Simulation summary

Crystal, Case, Method, Remark, Log10 of the uptake rate on H-terminated Ge over that on SiO2 (400 °C), Log10 of the uptake rate on H-terminated Ge over that on SiO2 (500 °C), Log10 of the uptake rate on H-terminated Ge over that on SiO2 (600 °C)
"hydrogen-terminated germanium (100) (2×1, one hydrogen per dimer atom) compared to amorphous SiO2 with 4.1 OH groups per square nanometer", "initial uptake of GeH4 with no inhibitor, p_precursor = 10 Pa", transition-state theory on optB88-vdW//r2SCAN+rVV10 (no better than guessing on published processes), "r2SCAN+rVV10 missed its lab check on sticking probabilities; first steps on ideal surfaces, not a film's selectivity; one patch of a glass that a learned potential made; the reference surface relaxed to a lower form; the slab has a lower form; this approach missed its lab check on selectivity", 0.1, 0.2, 0.3